DFT results

Crystal; Symmetry; Theory; Remark; Formation energy referenced to the I-42d phases of CdHgS2 and CdHgTe2 [meV/atom]
CdHgTeS; Cc, no. 9; B3PW91; doubtful: it includes the strain energy of another functional's geometry; 20.08